Calculated properties

| compound | symmetry | functional | result |
|---|---|---|---|
| Pt1 Te2 Y6 | P-62m, hexagonal | r2SCAN+rVV10 | average volume of yttrium atoms by Bader partitioning 20.9 Å³; average volume of platinum atoms by Bader partitioning 37.3 Å³; average volume of tellurium atoms by Bader partitioning 39.7 Å³ |
| Al1 Ni4 Zr1 | F-43m, cubic | DFT (r2SCAN) | R(450 nm) 56 %; R(550 nm) 51 %; R(633 nm) 55 %; R(650 nm) 57 % |
| F5 Pd1 Y1 | P-1, triclinic | r2SCAN shifted to the HSE06 gap | refractive index at 589 nm for light polarized at 47° to a 1.49; RI at 589 nm (vibration direction 28° from b) 1.58; n at 589 nm along the indicatrix axis 18° from the crystallographic c axis 1.59 |
| Cd1 P1 S1 Se2 | C2/m, monoclinic | r2SCAN+rVV10 | Cd 4d orbital occupancy per atom 10; centroid of the occupied Cd 4d PDOS (E_VBM = 0) -8.15 eV; P 3p orbital occupancy per atom 3.0; Se 4p orbital occupancy per atom 4.6; centroid of the occupied Se 4p PDOS (E_VBM = 0) -2.43 eV; S 3p orbital occupancy per atom 4.7 |